Simulation summary

Task: estimate the mBEEF result for the point defect $\mathrm{Bi_{Sb}}^{×}$ in Ag$_4$BiSb (#216) (pure-element reservoirs, 48-atom supercell) (remark: doubtful: it includes the strain energy of another functional's geometry).
Answer: E$_{form}$ -0.3 eV

Task: estimate the HSE06 result for the point defect $\mathrm{Va_{O}}^{×}$ (next to 1 Cu and 3 Ga) in CuGa$_5$O$_8$ (#216) (28-atom host supercell).
Answer: total spin magnetic moment of the cell 0.000 μ_B and largest atomic spin magnetic moment 0.000 μ_B

Q: What does HSE06 give for a (010)-oriented BaMg$_2$S$_3$ surface (#71) (7.7 Å thick)?
A: The VBM depth below vacuum is 5.1 eV.

Q: What does PBEsol give for the point defect $\mathrm{As_{S}}$ (site 3 of 4) in ordered Hg$_{0.25}$Zn$_{0.75}$S (#6) (1 in every 16 substituted)?
A: The substitution energy E$_{sub}$ is 2.5 eV.

Q: What does TM give for the point defect $\mathrm{Bi_{Si}}$ (next to 6 Ti) in WTi$_5$C$_4$Si$_2$ (#156) (1 in every 8 substituted) (remark: doubtful: it includes the strain energy of another functional's geometry)?
A: The substitution energy E$_{sub}$ is 1.4 eV.

Q: What does PBEsol give for C11b molybdenum digermanide?
A: The density of electronic states g(E) within roughly 0.4 eV on either side of the Fermi level is 0.255 states/eV per atom.

Q: What does EAM (force field) give for a (11$\bar{2}$0)-oriented CoNi$_2$Cu surface (#166) (6.2 Å thick)?
A: The surface energy per unit area is 2.0 J m-2.

Q: What does r2SCAN+rVV10 give for a neutral P vacancy (site 1 of 3) in In2PSb (Pm) (24-atom cell) (remark: doubtful)?
A: The total spin magnetic moment of the cell is 0.110 μ_B and the largest atomic spin magnetic moment is 0.010 μ_B.

Q: What does WC give for YScAsTe (#8) (remark: doubtful: it includes the strain energy of another functional's geometry)?
A: The formation energy from the elements is -1.5 eV atom⁻¹.

Task: estimate the optB88-vdW result for a (11$\bar{2}$0)-oriented PtPd$_2$Au surface (#166) (11.1 Å thick).
Answer: computed band-gap energy 0.0 eV

Q: What does r2SCAN+rVV10 give for a sheet of LaH2I (R-3m) (2 layers)?
A: The energy of cleavage is 0.2 J m-2.

Q: What does PBEsol give for the (0001) surface of ScPd2In2 (P-3m1) (10.9 Å film)?
A: The computed band-gap energy is 0.0 eV.

Task: estimate the r2SCAN+SOC result for a (110)-oriented HfTiNbSn surface (#99) (4.9 Å thick) (remark: doubtful: it includes the strain energy of another functional's geometry).
Answer: surface energy per unit area 1.6 J m-2

Q: What does r2SCAN give for a (110) slab of WRh$_8$ (thickness ≈ 11 Å, indexed as {100} in the underlying cubic cell, Pt substituted for the outermost Rh)?
A: The density of electronic states g(E) within roughly 0.2 eV on either side of the Fermi level is 0.861 states/eV per atom.

Q: What does PBEsol give for a (010)-oriented CaPtGa$_2$ surface (#63) (15.1 Å thick)?
A: The electron work function is 2.9 eV.

Q: What does PET-OMAD-S (machine-learned potential) give for Ag2GeSbS4 (Pmn21) (remark: without LO-TO splitting)?
A: The maximum zone-center phonon frequency (no LO-TO splitting) is 306 cm-1.

Q: What does PBEsol+DMFT give for the point defect $\mathrm{Va_{P}}^{×}$ in NiSiP$_2$ (#115) (32-atom host supercell)?
A: The largest persistent d-electron local moment in the paramagnet is 0.172 μ_B and the largest equal-time local magnetic moment of any d shell is 1.032 μ_B.

Task: estimate the rMS-RPBEl result for a (100)-oriented Al$_2$SSe$_2$ surface (#44) (11.4 Å thick) (remark: doubtful: it includes the strain energy of another functional's geometry).
Answer: surface energy per unit area 0.3 J m-2

Task: estimate the PBEsol result for Mo substituting for Sn in pyrite-type SnO2 (Pa-3) (6.25% Mo) (remark: doubtful: the moment doesn't fit the electron count, so bands are partly filled on this k-mesh).
Answer: total spin magnetic moment of the cell 1.037 μ_B and largest atomic spin magnetic moment 0.652 μ_B

Task: estimate the PBEsol result for Fe substituting for Pt in PtTe2 (P-3m1) (1 in 9).
Answer: substitution energy E$_{sub}$ 0.7 eV

Task: estimate the HSE06 result for the point defect $\mathrm{Va_{F}}^{×}$ in NaMgSO$_4$F (#15) (32-atom host supercell).
Answer: computed largest gap near E$_F$ 4.486 eV, computed electronic gap between occupied and empty levels 1.913 eV, total spin magnetic moment of the cell 1 μ_B and largest atomic spin magnetic moment 0.061 μ_B

Task: estimate the PET-MAD-S 1.6 (machine-learned potential) result for Ti5Ge (Cmmm).
Answer: average volume per atom 16 Å³/atom

Q: What does PBEsol give for a (001)-oriented CaRu$_4$Sn$_6$ surface (#121) (14.7 Å thick)?
A: The electron work function is 4.6 eV.

Q: What does r2SCAN give for a (10$\bar{1}$0)-oriented ScPd$_4$Ga$_2$Al surface (#166) (6.3 Å thick)?
A: The electron work function is 4.0 eV.

Q: What does r2SCAN give for the point defect $\mathrm{Al_{i}}^{×}$ in ordered In$_{0.5}$Ga$_{0.25}$Al$_{0.25}$P (#156) (32-atom host supercell)?
A: The maximum displacement of a host atom from its unrelaxed position is 0.078 Å.

Q: What does r2SCAN+D3(BJ) give for Co substituting for Se in beta-GaSe (P63/mmc) (1 in 16) (remark: doubtful: the moment doesn't fit the electron count, so bands are partly filled on this k-mesh)?
A: The total spin magnetic moment of the cell is 1.375 μ_B and the largest atomic spin magnetic moment is 1.768 μ_B.

Q: What does r2SCAN give for a (100)-oriented Ti$_2$Pd$_2$In surface (#127) (7.4 Å thick)?
A: The mean nearest-neighbor separation is 2.637 Å, the slab thickness d between the centres of the outermost atoms is 5.593 Å and the minimum interatomic distance is 2.538 Å.

Task: estimate the r2SCAN+rVV10 result for MnSnSe$_4$ (#10).
Answer: average layer-to-layer distance 6.068 Å

Q: What does PBEsol give for a (11-20) film of YCuP (about 8 Å thick (on the ordered crystal's own axes))?
A: The density of electronic states g(E) within roughly 0.2 eV on either side of the Fermi level is 0.729 states/eV per atom.

Task: estimate the rev-vdW-DF2 result for Ti$_3$CoS$_6$ (#148).
Answer: density of electronic states g(E) within roughly 0.2 eV on either side of the Fermi level 0.531 states/eV per atom

Task: estimate the PBEsol result for the point defect $\mathrm{Al_{Co}}$ in IrCoGa$_2$ (#123) (1 in every 8 substituted) (remark: doubtful).
Answer: total spin magnetic moment of the cell 2.324 μ_B

Task: estimate the HLE16 result for CsKNaP (#164).
Answer: computed band-gap energy 1.5 eV